r²SCAN gives K2Ba2GaBO6 (space group Cm) a calculated band gap of 3.0 eV.
GGA-PBEsol gives CaAg2AlS4 (space group I-42m) a formation energy of -0.9 eV per atom.